{"formula": "CH3CH(CH3)OH* → CH3CH(CH3)O* + H* on Mo(110) already carrying 4.5 × 10¹⁴ N(CH3)2/cm²", "case": "1.12 nm² cell", "xc": "optB88-vdW//rev-vdW-DF2", "remark": "the same calculation in rev-vdW-DF2 missed its lab check on clean surfaces' barriers; the layer rearranges into a higher form than its reference, and a lower one may exist; any barrier to entering the layer is left out", "energy of the transition state relative to the gas-phase reactant [eV]": -0.02}
{"formula": "hydroxylated monoclinic HfO2(-111) surface (2.3 terminal OH/nm², 2.3 bridging OH/nm²)", "case": "C atom (bonded to 3 H and F) of intact adsorbed CH3F, coverage 0.76 per nm²", "xc": "r2SCAN ΔSCF on r2SCAN+rVV10 geometries", "remark": "not checked against measurements", "initial-state part of the C 1s shift (relative to C bonded to 3 H and F in gaseous CH3F) [eV]": 0.45}
{"formula": "Ti-for-Zr substitution in amorphous Zr41Si11N48", "case": "mean over sites", "xc": "r2SCAN", "remark": "a learned potential made the glass", "Bader charge of Ti [e]": 1.88, "Bader volume of Ti [Å³]": 8.9, "magnetic moment of Ti [μB]": 0, "distance from Ti to its nearest atom [Å]": 1.94}
{"formula": "N2O* → NO* + N* on Ru(0001) already carrying 9.8 × 10¹⁴ CO/cm²", "case": "1.02 nm² cell", "xc": "harmonic transition-state theory on rev-vdW-DF2", "remark": "this method missed its lab check on clean surfaces' barriers; the barrier may be too high, as the path starts above the reactants' lowest state", "log10 of the forward rate constant in s⁻¹ (200 °C)": 10.1, "log10 of the forward rate constant in s⁻¹ (300 °C)": 10.4, "log10 of the forward rate constant in s⁻¹ (400 °C)": 10.6, "log10 of the backward rate constant in s⁻¹ (300 °C, per site at unit coverages)": -3.5, "log10 of the reaction probability per collision from the gas (300 °C, if the layer doesn't block it)": 0.0}
{"formula": "amorphous phase of In-Ga-Zn-O with 2:3:1 cation stoichiometry", "case": "Ga atom (bonded to 4 O; to 5 O without the defect; 2.31 Å from the defect) at an O vacancy (charge +2; the missing O was bonded to 1 In and 2 Ga; nearest metals Ga at 1.9 Å, Ga at 2.3 Å, In at 2.5 Å, In at 3.0 Å and Ga at 3.2 Å)", "xc": "HSE06 on r2SCAN geometries", "remark": "such values missed their lab check; a learned potential made the glass", "quadrupole coupling C_Q of ⁷¹Ga [MHz]": 16.7}
{"formula": "monolayer hexagonal BN (h-BN), freestanding", "case": "one impact of a neutral 25 eV Xe atom, incident along the normal, aimed at a point 0.1 Å from the highest B atom, on a line that passes 0.10 Å from B at the top and 1.38 Å from N at the top, slab at 0 K, at the moment of the greatest force on the projectile", "xc": "r2SCAN molecular dynamics", "remark": "one trajectory, not a mean", "force on the projectile [eV/Å]": 18.3, "distance from the projectile to the nearest B atom [Å]": 1.88, "depth of the projectile (below the host's highest atom, negative above it) [Å]": -1.53, "kinetic energy of the projectile [eV]": 12.62}
{"formula": "(V_O + H) near the interface of amorphous SiO2 with overlying orthorhombic Hf0.5Zr0.5O2(100)", "case": "0.3 Å into the orthorhombic Hf0.5Zr0.5O2 from interface 2", "xc": "HSE06", "remark": "one site in one model; the passivant doesn't stay bonded at the defect; includes a wider rearrangement of the stack; its depth differs with its charge; not checked against measurements", "binding energy (positive if bound) relative to interstitial H 2.8 Å into the amorphous SiO2 (Fermi level at the CBM of orthorhombic Hf0.5Zr0.5O2) [eV]": -2.58}
{"formula": "HfZrO4", "sg": "Pc", "case": "Al on Zr's site next to W on Hf's site, polar orthorhombic phase, Hf and Zr in alternate (001) planes, charge 0, spin 1/2, about C1 symmetry, nucleus: Hf with 7 O at 2.03 to 2.35 Å, 3.51 Å from the atom with the most spin", "xc": "HSE06", "remark": "hardly checked against measurements for such a metal; the isotropic part lacks core polarization", "isotropic ¹⁷⁷Hf hyperfine coupling a [MHz]": 17.2, "axial ¹⁷⁷Hf hyperfine coupling b (A∥ = a + 2b) [MHz]": 0.80}
{"formula": "oxidative addition reaction Rh(Me-amd)(CO)(g) + H2S(g) → RhH(Me-amd)(SH)(CO)(g)", "case": "Me-amd: N,N'-dimethylacetamidinate", "xc": "PW6B95-D3(BJ)//ωB97X-D3(BJ)", "remark": "the same calculation in ωB97M-V missed its lab check on transition metals' reaction enthalpies", "reaction enthalpy at 298 K [kJ/mol]": -116.2}
{"formula": "Si-O bond-breaking step in wet etching of SiO2 (modeled by the SiF3-OSiH3 cluster) by liquid water", "case": "1 further explicit water, in pure water, associative path", "xc": "PBE0-D3(BJ)/SMD//B3LYP-D4", "remark": "this method missed its lab check", "Gibbs energy of the reactant complex relative to the separated reactants (25 °C) [kJ/mol]": 20.3, "Gibbs energy of the first intermediate relative to the separated reactants (adduct, 25 °C) [kJ/mol]": 16.5, "Gibbs energy of the second transition state relative to the separated reactants (2 H transfers, 25 °C) [kJ/mol]": 52.2, "Gibbs energy of the second intermediate relative to the separated reactants (adduct, 25 °C) [kJ/mol]": 29.8, "Gibbs energy of the third transition state relative to the separated reactants (Si-O breaks, 25 °C) [kJ/mol]": 33.8, "Gibbs energy of the product complex relative to the separated reactants (25 °C) [kJ/mol]": 19.1}
{"formula": "clean (111) facet of bixbyite-structured In2O3", "case": "Ti atom (in Cl3Ti; bonded to 3 Cl, and to 3 O of the surface) of reacted TiCl4 (split into Cl3Ti (on In and O) and Cl (on In)), coverage 0.56 per nm²", "xc": "r2SCAN on r2SCAN+rVV10 geometries", "remark": "other products may be lower; less sure, as electrons probably drifted into a level that the hole pulls down", "Bader charge of Ti (with the core hole, counting its charge) [e]": 1.86, "adsorbate's gain of Bader electrons with the core hole (which overstates the charge transfer)": 0.67}
{"formula": "TiO2", "sg": "I41/amd", "case": "anatase structure, in tension along [001], other stresses relaxed", "xc": "HSE06 on r2SCAN geometries", "remark": "past the first instability in r2SCAN; on a coarse k-mesh that may miss the band edges", "band gap (at r2SCAN's highest stress) [eV]": 4.08}
{"formula": "[Sb(H2PO4)(OH)5]− in water", "case": "octahedral, singlet, ligand bound by 1 phosphoryl O, protonated at phosphoryl O ×2; ligand, in any protonation state: phosphate", "xc": "ωB97M-V/SMD//B3LYP-D4 with no outer waters", "Wiberg bond order from Sb to the ligand's phosphoryl O": 0.44, "lowest Wiberg bond order from Sb to hydroxide": 0.54, "highest Wiberg bond order from Sb to hydroxide": 0.61}
{"formula": "the aqueous oxidation of the Si-H bond of SiH(OH)2-H by peracetic acid", "case": "3 further explicit waters, etchant at 1 mol/L, multistep oxidation", "xc": "LC-ωPBE-D3(BJ)/SMD//B3LYP-D4", "remark": "this method missed its lab check; the change with temperature is unreliable", "log10 of the Eyring rate per bond in s⁻¹ (80 °C, 1 mol/L of etchant)": -5.6}
{"formula": "hydroxyl-covered (0001) face of alpha-Al2O3 with 15.3 bridged OH groups/nm²", "case": "band of the antisymmetric Mo-F stretch of F bonded to Mo (one mode per cell) at the reacting site after the step O-H* + O-MoF5* → (O)2MoF4* + HF (earlier: MoF6 binds at O-H and loses F as HF), 1.4 nm² cell", "xc": "r2SCAN+rVV10", "remark": "such values missed their lab check in r2SCAN+rVV10; the product may have lower forms; less sure, as it couples to atoms that were held", "harmonic wavenumber [cm-1]": 452, "harmonic wavenumber with D in place of H [cm-1]": 447}
{"formula": "cubic AlIr", "sg": "Pm-3m", "case": "random distribution of interstitial nitrogen, 6.1 per 100 lattice sites, begun on the site that a learned potential chose", "xc": "LDA on PBEsol geometries", "remark": "the interstitials may not be on their most stable site; many interstitials left their starting site", "change in energy per interstitial (if begun instead on the site that a DFT search chose) [eV]": -0.09}
{"formula": "H interstitial close to the Si(001)/HfO2 interface", "case": "0.7 Å into the amorphous HfO2 from interface 1, the upper (001) face of Si against HfO2, bonded to 1 O at charge +1, bonded to 1 Hf + 1 Si at charge -1", "xc": "HSE06", "remark": "one site in one model; its rebonding leaves an atom further out short of a bond", "net spin moment (charge state 0) [μB]": 1, "length of the H atom's shortest bond, to Si (charge state 0) [Å]": 1.506, "intrinsic atomic orbital (IAO) charge of the H atom (charge state 0) [e]": -0.15, "largest Hirshfeld spin of one atom, on Si (charge state 0) [μB]": 0.44}
{"formula": "short-circuited capacitor of wurtzite Al0.67Sc0.33N (0001) between a Mo(110) bottom electrode and a W(110) top electrode", "case": "8 cation planes thick, ordered alloy with zigzag chains of the rarer cation, bcc Mo and bcc W strained to fit the film, abrupt single-domain model", "xc": "LDA on r2SCAN+rVV10 geometries", "remark": "not checked against measurements", "difference between the polarities in the two interfaces' mean electron barrier (polarized up minus down) [eV]": 0.10, "energy difference between the polarities (polarized up minus down) [J/m²]": -0.17}
{"formula": "beta-Ga2O3", "sg": "C2/m", "case": "Ca on Ga's site next to a vacancy of O, on the Ga site with 4 O neighbours at a mean 1.84 Å and the O site with 3 Ga neighbours at a mean 1.91 Å, net spin 1 μB at charge +2 and 0 μB at charge +1, in a metastable form at charge +1", "xc": "HISS", "remark": "the host also self-traps holes; such values missed their lab check", "vertical photoionization energy (hole release from charge +2) [eV]": 2.69}
{"formula": "amorphous phase of In-Ga-Zn-O with 2:1:1 cation stoichiometry", "case": "In atom (bonded to 5 O; 3.61 Å from the defect) at an O vacancy holding one H (charge -1; as H on metal; the missing O was bonded to 1 In, 1 Ga and 1 Zn; nearest metals Ga at 1.5 Å, In at 1.8 Å, Zn at 2.1 Å, In at 3.6 Å and In at 3.6 Å)", "xc": "LAK on r2SCAN geometries", "remark": "such values missed their lab check, which had only other elements; a learned potential made the glass; it may ionize in a larger cell; metals trap two of the electrons, and in HSE06 such forms are almost never as stable as charge +1", "quadrupole coupling C_Q of ¹¹⁵In [MHz]": 303}
{"formula": "NH3* → NH2* + H* on Ir(111) already carrying 7.8 × 10¹⁴ CO/cm²", "case": "1.03 nm² cell", "xc": "harmonic transition-state theory on RPBE//rev-vdW-DF2", "remark": "the layer rearranges into a higher form than its reference, and a lower one may exist", "log10 of the forward rate constant in s⁻¹ (200 °C)": -0.4, "log10 of the forward rate constant in s⁻¹ (300 °C)": 2.0, "log10 of the forward rate constant in s⁻¹ (400 °C)": 3.7, "log10 of the backward rate constant in s⁻¹ (300 °C, per site at unit coverages)": 5.9, "log10 of the reaction probability per collision from the gas (300 °C, if the layer doesn't block it)": -14.8}
{"formula": "GaN", "case": "Sc–N defect pair (Sc(Ga)–N(i)), charge +2, spin 1/2, about Cs symmetry, nucleus: N with 1 N at 1.18 Å, 1 Ga at 2.04 Å and 1 Sc at 2.37 Å, part of the defect and with the most spin, mean of 2 alike", "xc": "r2SCAN on HSE06 geometries", "quadrupole coupling eQVzz/h of ¹⁴N [MHz]": 4.57, "net spin on the atom (in its Voronoi cell) [electrons]": 0.366}
{"formula": "tetragonal rutile SnO2", "case": "Cu dopant on a Sn site (Cu(Sn)), net spin 2 μB at charge -1 and 1 μB at charge -2", "xc": "HSE06", "mass-weighted displacement ΔQ between the charge states (-1/-2) [amu^½ Å]": 1.39, "largest displacement of an atom between the charge states (-1/-2) [Å]": 0.13}
{"formula": "the reaction MoF5* → MoF4* + F* on Si-terminated Mo3Si(110) precovered with 7.4 Cl per nm²", "case": "1.35 nm² cell", "xc": "RPBE//rev-vdW-DF2", "remark": "the saddle has no imaginary mode on a rigid slab; the layer rearranges into a higher form than its reference, and a lower one may exist", "energy of the transition state less that on the clean surface, both relative to the gas [eV]": 2.99}